Calculated properties

Task: estimate the HSE06 result for TiSi4C5 (I-4m2, No. 119).
Answer: theoretical min. direct gap 1.866 eV

Task: estimate the GGA-PBEsol result for Sc2O2Se (P-3m1, No. 164).
Answer: theoretical min. direct gap 1.985 eV

Task: estimate the HSE06 result for zinc-blende InP (F-43m, No. 216) ([110], [001] shear strain component = +1.2%).
Answer: theoretical min. direct gap 1.353 eV
Experimentally, unstrained InP (cubic (-43m), F-43m) has a band gap of 1.35 eV.

Task: estimate the HSE06 result for Ba2LaTaO6 (Fm-3m).
Answer: theoretical min. direct gap 4.989 eV